Calculated properties

Calculations on an O vacancy that has trapped two H in amorphous InGaZnO4 (Fermi level at the conduction band minimum, against ½O2 and ½H2) with HSE06 (relaxed in HSE06) (remark: a learned potential made the glass; not checked against measurements; some of its traps are shallow in r2SCAN, and may ionise in a larger cell) yield a standard deviation over sites of the formation energy (charge 0) of 0.46 eV.